Computed values

[DFT (PBEsol)] tungsten(VI) oxide in Pm-3m, #221, biaxial ε_∥ = -2%, (110) plane (remark: without LO-TO splitting): highest zone-center phonon frequency = 686 cm-1